DFT results

## Al impurity in the Σ17 (410)/[001] symmetrical tilt grain boundary of fcc Cu, one impurity atom per 0.79 nm²
r2SCAN meta-GGA results
remark: this method missed its lab check
solute segregation energy to the lowest-energy site from a substitutional site in bulk Cu (negative if bound): -0.16 eV